formula	symmetry	functional	remark	result
IrTaO5	Cmmm	r²SCAN+rVV10	the magnetic order is undecided	maximum local magnetic moment 0.07 μB; spontaneous magnetization 0.01 T; magnitude of the spin polarisation P at the Fermi energy 40 %; FM stabilisation energy against the most favourable competing order 1 meV per magnetic atom
Ba$_{2}$CuZrN$_{3}$ (barium copper zirconium nitride)	Cmce, no. 64	r2SCAN	-	atomic volume 19.4 Å^3/atom
Fe$_{2}$ZrO$_{5}$ (iron zirconium oxide)	C2/c, no. 15	r2SCAN	not an altermagnet	current spin polarization along the optimal direction 0.00 %; largest altermagnetic band splitting 0.00 eV; mean altermagnetic spin-splitting energy ⟨ΔE⟩ 0.000 eV
Ag1 Li1 N2 S2 Zr2	Pm, no. 6	r2SCAN	-	K$_{0}$ 84 GPa